Task: estimate the r2SCAN+rVV10 shifted to the HSE06 gap result for K2CaUSe4 in P2/m.
Answer: calculated absorption threshold measured from the band-gap energy 0.57 eV, direct absorption onset at α = 10 μm⁻¹ 3.32 eV, coefficient of direct absorption for 589 nm light 0.00 per μm and photovoltaic efficiency limit of a 0.5 μm film from direct optical transitions 5.4 %